Computed values

1. ordered ZnTe0.5S0.5 (space group I-42d, No. 122): r²SCAN mass density 5.09 g/cm3, energy relative to competing phases 39 meV/atom, cohesive energy of the solid 2.77 eV per atom
2. MgRh3 (space group Imm2, No. 44): r²SCAN mass density 9.79 g/cm3, energy relative to competing phases -11 meV/atom, cohesive energy of the solid 4.76 eV per atom, N(EF) 0.59 per eV per atom
3. BaPm2F8 (space group C2/m, No. 12): r²SCAN+rVV10 mass density 5.93 g/cm3
4. ScSbTe3 (space group R3m, No. 160): r²SCAN+rVV10 mass density 5.86 g/cm3, energy relative to competing phases 15 meV/atom, cohesive energy of the solid 3.67 eV per atom
5. 8H-carborundum: r²SCAN+rVV10 mass density 3.23 g/cm3, energy relative to competing phases -324 meV/atom, cohesive energy of the solid 6.59 eV per atom [lab value: SiC (phase not stated): cohesive energy = 294.9 kcal/mol, or 6.394 eV per atom; SiC (phase not stated, 6-layer polytype): density = 3.22 g/cm³ (ceramic, hot-pressed armor grade SiC-N, mixed 6H, 15R, 3C polytypes)]
6. LuHf7O16 (space group Fm-3m, No. 225): r²SCAN0 mass density 10.74 g/cm3, energy relative to competing phases 143 meV/atom
7. K5P3O10 (space group C2/c, No. 15): r²SCAN+rVV10 mass density 2.49 g/cm3, energy relative to competing phases 15 meV/atom, cohesive energy of the solid 4.90 eV per atom [lab value: K5P3O10 (phase not stated): density = 2.54 g/cm³ (298 K)]
8. Zr2ZnAl3 (space group R-3m): r²SCAN mass density 5.27 g/cm3, energy relative to competing phases -20 meV/atom, cohesive energy of the solid 4.52 eV per atom, N(EF) 0.42 per eV per atom
9. CdAl4P4Se (space group Cm, No. 8): r²SCAN+rVV10 mass density 3.24 g/cm3, energy relative to competing phases 25 meV/atom, cohesive energy of the solid 4.02 eV per atom
10. AgMg2InSe4 (space group Cm, No. 8): r²SCAN+rVV10 mass density 4.56 g/cm3, energy relative to competing phases 36 meV/atom, cohesive energy of the solid 3.48 eV per atom
11. monoclinic zinc molybdenum oxide: r²SCAN mass density 5.72 g/cm3, energy relative to competing phases -26 meV/atom, cohesive energy of the solid 5.06 eV per atom [lab value: ZnMoO4 (P-1): density = 4.34 g/cm³]
12. SbS7F48 (space group Im-3m, No. 229): rev-vdW-DF2 mass density 2.43 g/cm3, energy relative to competing phases 21 meV/atom, N(EF) 0.42 per eV per atom
13. RbZnScTe3 (space group Cmcm): r²SCAN+rVV10 mass density 5.02 g/cm3, energy relative to competing phases -12 meV/atom, cohesive energy of the solid 3.53 eV per atom
14. Sr4Au3Zn (space group Pmm2, No. 25): r²SCAN mass density 7.00 g/cm3, energy relative to competing phases 4 meV/atom, cohesive energy of the solid 3.03 eV per atom, N(EF) 0.55 per eV per atom
15. calcite-type iron(III) borate: r²SCAN+U+rVV10 mass density 4.26 g/cm3, energy relative to competing phases -24 meV/atom [lab value: density = 4.28 g/cm³ (trigonal, 298 K, X-ray density)]
16. Sr2CaTi3O9 (space group P4/mmm, No. 123): r²SCAN+rVV10 mass density 4.77 g/cm3, energy relative to competing phases 24 meV/atom, cohesive energy of the solid 6.59 eV per atom
17. KCd(OCN)3 (space group Pnma, No. 62): r²SCAN+rVV10 mass density 2.81 g/cm3, energy relative to competing phases 77 meV/atom, cohesive energy of the solid 5.22 eV per atom [lab value: density = 2.65 g/cm³]
18. TiCrC2 (space group P6_3/mmc, No. 194): r²SCAN+rVV10 mass density 5.69 g/cm3, energy relative to competing phases 55 meV/atom, cohesive energy of the solid 6.49 eV per atom, N(EF) 0.08 per eV per atom
19. cubic GaMo4S8: r²SCAN mass density 5.03 g/cm3, energy relative to competing phases -12 meV/atom, cohesive energy of the solid 4.70 eV per atom
20. ordered BaGa0.0625Al1.9375O4 (space group P1, No. 1): r²SCAN mass density 4.11 g/cm3, energy relative to competing phases 2 meV/atom, cohesive energy of the solid 6.23 eV per atom
21. Na2Al2Si3O10 (space group Fdd2, No. 43): r²SCAN mass density 2.18 g/cm3, energy relative to competing phases 57 meV/atom, cohesive energy of the solid 5.98 eV per atom
22. Tm3RuZn2 (space group P4/mmm, No. 123): r²SCAN mass density 10.03 g/cm3, energy relative to competing phases 4 meV/atom, N(EF) 0.67 per eV per atom
23. ScSbS3 (space group P2_1/m, No. 11): r²SCAN mass density 3.61 g/cm3, energy relative to competing phases 46 meV/atom, cohesive energy of the solid 4.29 eV per atom
24. Nb5Sb4 (space group I4/m): r²SCAN mass density 8.18 g/cm3, energy relative to competing phases -24 meV/atom, cohesive energy of the solid 5.07 eV per atom, N(EF) 0.46 per eV per atom [lab value: density = 8.17 g/cm³]